{"compound": "an extra Ru atom in amorphous GeO2", "system": "charge +1, mean over cells", "method": "r2SCAN", "remark": "a learned potential made the glass; an electronic state is unsure", "Bader charge of Ru (at the transition state of migration) [e]": 1.05, "net spin moment (at the transition state of migration) [μB]": 2, "distance from Ru to its nearest atom (at the transition state of migration) [Å]": 1.88, "strain energy of the glass (at the transition state of migration) [eV]": 6.38}